First-principles data

We ran PET-OMat-S (machine-learned potential) on Ti4InSiN2 in P-6m2 and found that its shear modulus (Hill average) is 92.03 GPa, its Young's modulus (Hill average) is 229.5 GPa, its elastic constant C11 is 253.3 GPa, its elastic constant C12 is 86.38 GPa, its elastic constant C13 is 102.2 GPa and its elastic constant C33 is 273.4 GPa. We ran r²SCAN on Co6ZnGaSn4 in P6/mmm (remark: doubtful) and found that its shear modulus (Hill average) is 59.46 GPa, its Young's modulus (Hill average) is 152.8 GPa, its elastic constant C11 is 203.8 GPa, its elastic constant C12 is 104.0 GPa, its elastic constant C13 is 54.49 GPa and its elastic constant C33 is 232.8 GPa. We ran PET-MAD-S 1.6 (machine-learned potential) on InAl₅P₄Bi₂ in P3m1 and found that its shear modulus (Hill average) is 27.21 GPa, its Young's modulus (Hill average) is 71.33 GPa, its elastic constant C11 is 98.49 GPa, its elastic constant C12 is 41.42 GPa, its elastic constant C13 is 41.63 GPa and its elastic constant C33 is 121.3 GPa. When ZrCuAl₂ in P4/mmm is calculated with PET-OMat-S (machine-learned potential), the shear modulus (Hill average) is 67.27 GPa, the Young's modulus (Hill average) is 167.6 GPa, the elastic constant C11 is 174.9 GPa, the elastic constant C12 is 71.92 GPa, the elastic constant C13 is 77.83 GPa and the elastic constant C33 is 183.2 GPa. We ran PET-OMat-S (machine-learned potential) on AlB₄P₄Sb in I4̄ and found that its shear modulus (Hill average) is 94.13 GPa, its Young's modulus (Hill average) is 224.5 GPa, its elastic constant C11 is 232.6 GPa, its elastic constant C12 is 55.40 GPa, its elastic constant C13 is 73.43 GPa and its elastic constant C33 is 225.9 GPa. We ran PET-OMat-S (machine-learned potential) on YAuSe₂ in R3̄m and found that its shear modulus (Hill average) is 8.16 GPa, its Young's modulus (Hill average) is 23.09 GPa, its elastic constant C11 is 50.96 GPa, its elastic constant C12 is 24.89 GPa, its elastic constant C13 is 44.37 GPa and its elastic constant C33 is 148.9 GPa. We ran PET-OMAD-S (machine-learned potential) on HgCd₃S₂Se₂ in R3m and found that its shear modulus (Hill average) is 15.03 GPa, its Young's modulus (Hill average) is 41.34 GPa, its elastic constant C11 is 80.02 GPa, its elastic constant C12 is 44.59 GPa, its elastic constant C13 is 39.77 GPa and its elastic constant C33 is 86.46 GPa. When Zr₂AuCu in P4/mmm is calculated with PET-OMat-S (machine-learned potential) (remark: doubtful: it relaxed to a cell whose proportions differ from the given one's by over 8%), the shear modulus (Hill average) is 18.17 GPa, the Young's modulus (Hill average) is 51.86 GPa, the Poisson's ratio (Hill average) is 0.427, the longitudinal speed of sound in a polycrystal is 3.820 km/s, the transverse speed of sound in a polycrystal is 1.362 km/s and the elastic Debye temperature is 173.4 K. We ran GGA-PBEsol on α-rhombohedral boron (pressure: 5 GPa) and found that its shear modulus (Hill average) is 212.9 GPa, its Young's modulus (Hill average) is 491.6 GPa, its elastic constant C11 is 508.5 GPa, its elastic constant C12 is 125.2 GPa and its elastic constant C13 is 57.14 GPa. When B (phase not stated) at ambient pressure is measured, the shear modulus is 165.3 GPa (fiber) and the Young's modulus is 393 GPa (fibre, typical value). When MgZn₃Se₂Te₂ in Pm is calculated with PET-OMat-S (machine-learned potential), the shear modulus (Hill average) is 20.53 GPa, the Young's modulus (Hill average) is 53.50 GPa, the Poisson's ratio (Hill average) is 0.303, the longitudinal speed of sound in a polycrystal is 3.897 km/s, the transverse speed of sound in a polycrystal is 2.071 km/s and the elastic Debye temperature is 228.3 K. When Ba₄Hg in I4/m is calculated with PET-OMat-S (machine-learned potential), the shear modulus (Hill average) is 6.08 GPa, the Young's modulus (Hill average) is 15.38 GPa, the elastic constant C11 is 15.97 GPa, the elastic constant C12 is 9.75 GPa, the elastic constant C13 is 5.32 GPa and the elastic constant C33 is 26.21 GPa. We ran GGA-PBEsol on GaAlBSb₃ in Imm2 and found that its shear modulus (Hill average) is 35.81 GPa, its Young's modulus (Hill average) is 90.57 GPa, its Poisson's ratio (Hill average) is 0.265, its Vickers hardness (empirical estimate) is 5.407 GPa, its longitudinal speed of sound in a polycrystal is 4.624 km/s and its transverse speed of sound in a polycrystal is 2.615 km/s. We ran Stillinger-Weber (force field) on Zn₂Hg₃STe₄ in Cm and found that its shear modulus (Hill average) is 17.36 GPa, its Young's modulus (Hill average) is 46.75 GPa, its highest zone-centre vibration of the computed cell is 392.2 cm⁻¹, its Poisson's ratio (Hill average) is 0.346, its longitudinal speed of sound in a polycrystal is 3.212 km/s and its transverse speed of sound in a polycrystal is 1.557 km/s. We ran SevenNet-0 (machine-learned potential) on Na₂Ga₂SSe₃ in C2 and found that its shear modulus (Hill average) is 7.39 GPa, its Young's modulus (Hill average) is 20.10 GPa, its Poisson's ratio (Hill average) is 0.360, its longitudinal speed of sound in a polycrystal is 3.066 km/s, its transverse speed of sound in a polycrystal is 1.435 km/s and its elastic Debye temperature is 161.8 K. We ran PET-OMAD-S (machine-learned potential) on ScHf₂Cu₃ in P4/mmm and found that its shear modulus (Hill average) is 34.88 GPa, its Young's modulus (Hill average) is 94.65 GPa, its elastic constant C11 is 133.1 GPa, its elastic constant C12 is 96.34 GPa, its elastic constant C13 is 97.80 GPa and its elastic constant C33 is 140.5 GPa. We ran PET-OMAD-S (machine-learned potential) on InGaPAs in P222₁ and found that its shear modulus (Hill average) is 31.64 GPa, its Young's modulus (Hill average) is 81.47 GPa, its Poisson's ratio (Hill average) is 0.287, its Vickers hardness (empirical estimate) is 4.778 GPa, its longitudinal speed of sound in a polycrystal is 4.595 km/s and its transverse speed of sound in a polycrystal is 2.509 km/s. When vacancy-ordered double perovskite cesium hexabromoplatinate is calculated with GGA-PBEsol, the shear modulus (Hill average) is 6.59 GPa, the Young's modulus (Hill average) is 16.53 GPa, the elastic constant C11 is 17.73 GPa, the elastic constant C12 is 7.94 GPa and the elastic constant C44 is 8.04 GPa. We ran GGA-PBEsol on Zn₇Rh in Fm3̄m and found that its shear modulus (Hill average) is 44.08 GPa, its Young's modulus (Hill average) is 118.3 GPa, its elastic constant C11 is 155.4 GPa, its elastic constant C12 is 109.9 GPa, its elastic constant C44 is 68.48 GPa and its Poisson's ratio (Hill average) is 0.342. When Ca₇MgSi₄ in P4̄3m is calculated with PET-OMAD-S (machine-learned potential), the shear modulus (Hill average) is 23.80 GPa, the Young's modulus (Hill average) is 59.48 GPa, the highest zone-centre vibration of the computed cell is 248.9 cm⁻¹, the energy of mixing from Mg2Si and Ca2Si in the Fm-3m structure is 11.69 meV/atom, the Poisson's ratio (Hill average) is 0.250 and the longitudinal speed of sound in a polycrystal is 5.943 km/s. When K₂NiBr₅ in I4mm is calculated with GGA-PBEsol, the shear modulus (Hill average) is 4.91 GPa, the Young's modulus (Hill average) is 13.29 GPa, the elastic constant C11 is 23.78 GPa, the elastic constant C12 is 13.20 GPa, the elastic constant C13 is 12.16 GPa and the elastic constant C33 is 16.61 GPa. When Ca₄Pd₄LiZn in C2/m is calculated with PET-OMat-S (machine-learned potential), the shear modulus (Hill average) is 22.78 GPa, the Young's modulus (Hill average) is 59.55 GPa, the Poisson's ratio (Hill average) is 0.307, the longitudinal speed of sound in a polycrystal is 4.053 km/s, the transverse speed of sound in a polycrystal is 2.140 km/s and the elastic Debye temperature is 254.3 K. We ran PET-MAD-S 1.6+D3(BJ) (machine-learned potential) on HfPb2GeO8 in Immm and found that its shear modulus (Hill average) is 76.18 GPa, its Young's modulus (Hill average) is 200.8 GPa, its Poisson's ratio (Hill average) is 0.318, its longitudinal speed of sound in a polycrystal is 5.671 km/s, its transverse speed of sound in a polycrystal is 2.932 km/s and its elastic Debye temperature is 422.3 K. When GaY₄N₅ in Imm2 is calculated with PET-OMat-S+D3(BJ) (machine-learned potential), the shear modulus (Hill average) is 31.99 GPa, the Young's modulus (Hill average) is 87.89 GPa, the Poisson's ratio (Hill average) is 0.374, the longitudinal speed of sound in a polycrystal is 5.653 km/s, the transverse speed of sound in a polycrystal is 2.540 km/s and the elastic Debye temperature is 334.4 K. We ran LDA on Rb3YI6 in R-3 and found that its shear modulus (Hill average) is 3.27 GPa, its Young's modulus (Hill average) is 9.12 GPa, its elastic constant C11 is 28.06 GPa, its elastic constant C12 is 17.61 GPa and its elastic constant C13 is 9.96 GPa.